| compound | symmetry | lab value | method | remark | formation energy from the elements [eV atom⁻¹] |
|---|---|---|---|---|---|
| MgCaSr2Cl8 | Immm | - | SCAN+rVV10 | - | -2.6 |
| Cu3KRb2As2 | R-3m | - | r²SCAN+D3(BJ) | doubtful: it includes the strain energy of another functional's geometry | -0.3 |
| Ni6TiHf4Mg | Imm2 | - | r²SCAN | - | -0.4 |
| GeP | R-3m | GeP (C2/m): formation enthalpy = -21 kJ/mol (298.15 K) | rVV10 | - | 0.0 |
| Mo8NiCr7B8 | Cm | - | PET-OMat-S (machine-learned potential) | - | -0.3 |
| In2Sc2YN5 | R3m | - | PET-MAD-S 1.6 (machine-learned potential) | - | -1.2 |
| SnPbCs2GeTe4 | Cm | - | r²SCAN-L | doubtful: it includes the strain energy of another functional's geometry | -0.7 |
| Cu8CaBaP4 | C2/m | - | PET-OMat-S (machine-learned potential) | - | -0.4 |
| ZnCu2SiS3Se | Ama2 | - | GGA-PBEsol | - | -0.5 |
| TiRh3 | P63/mmc | - | HSE | doubtful: it includes the strain energy of another functional's geometry | -0.8 |
| AgAsO3 | C2/m | - | GGA-PBEsol | - | -0.9 |
| Rh2Ta | I41/amd | - | r²SCAN+SOC | - | -0.6 |